Computed values

crystal	system	method	QTAIM charge of the Zn atom [e]	total net charge on the ligands (Bader) [e]	displacement of the Zn atom toward the vacuum [angstrom]	shortest Zn-surface bond distance, d_min [angstrom]	number of bonds anchoring the zinc atom to the surface that remain
ZnF2(110) with an extra ZnF2 formula unit	added Zn atom (originally bonded to 5 F) carrying 2 Br (the surface has 2 F fewer), 1.65 nm² supercell	r2SCAN+rVV10	1.25	-1.00	0.16	2.08	3